Calculated properties

Calculations on the gas-phase dissociative ionization e⁻ + WOCl4(SMe2) → WCl4(SMe2)⁺ + O + 2 e⁻ with PBE0-D3(BJ)//ωB97X-D3(BJ) (remark: not checked against measurements) yield a thermodynamic threshold energy at 0 K of 12.95 eV. With r2SCAN, we obtain for an O atom (bonded to 1 In and 2 Zn; 2.98 Å from the defect) at interstitial H (charge +1; as a hydroxyl; nearest metals Zn at 2.4 Å, Zn at 2.5 Å, In at 2.5 Å, Zn at 2.5 Å and Ga at 2.6 Å) in amorphous In-Ga-Zn-O (In:Ga:Zn = 5:1:6) (remark: not checked against measurements; a learned potential made the glass; without the cell's charged background, about 0.2 eV higher per unit of positive charge; with the core hole its sign may differ) an initial-state O 1s core-level shift (CLS) from the mean O binding energy in the defect-free film of -0.14 eV and an initial-state O 1s core-level binding energy shift relative to the same atom in the defect-free structure of 0.10 eV. With r²SCAN-D4//PBE0-D3(BJ), we obtain for the gas-phase reaction GaHEt2 → GaHEt + Et (remark: not checked against measurements) a bond dissociation enthalpy, ΔH_298 of 267.2 kJ mol⁻¹. Calculations on an isolated neutral S–Sr atom pair (lowest electronic state found, relative to the separate atoms) with scalar-relativistic Hartree-Fock (remark: not checked against measurements) yield an interaction energy ΔE_int at 0.5 Å of 1199.3 eV, an interaction energy ΔE_int at 0.6 Å of 681.5 eV, an interaction energy ΔE_int at 0.7 Å of 426.0 eV, an interaction energy ΔE_int at 0.8 Å of 282.3 eV, an interaction energy ΔE_int at 0.9 Å of 190.5 eV and an interaction energy ΔE_int at 1 Å of 128.3 eV.